Simulation summary

SevenNet-0 (machine-learned potential) run on rhombohedral EuPbSeTe (R3m, rhombohedral), (0001) in-plane biaxial strain of +0.75% finished: mean atomic volume = 33 Å3/atom
PBE run on cubic K₂TaNbO₆ (Fm3̄m, cubic) finished: shear modulus (VRH average) = 119.6 GPa, E_Hill = 294.1 GPa, c11 = 394.9 GPa, c12 = 74.17 GPa, c44 = 98.13 GPa
LDA run on orthorhombic Ga₄P₃As (Pmm2, orthorhombic) finished: calculated minimum vertical band gap = 1.317 eV
WC run on cubic Ba₂SnTiO₆ (Fm3̄m, cubic) finished: calculated energy band gap = 2.7 eV
PBE run on GaAlNAs (P-6m2) finished: mean Fermi speed = 3.324 10⁵ m/s
PBEsol run on ScCu2InO4 (P2/m) (remark: without LO-TO splitting) finished: highest-frequency Γ mode without LO–TO splitting = 671 cm-1
r2SCAN run on WNbSe2Te2 (P3m1) (remark: doubtful: it includes the strain energy of another functional's geometry) finished: formation energy = -0.5 eV per atom
r2SCAN run on trigonal Ir₂AgCuAl₁₂ (P3m1, trigonal), 20 GPa finished: volume change = -13.54 %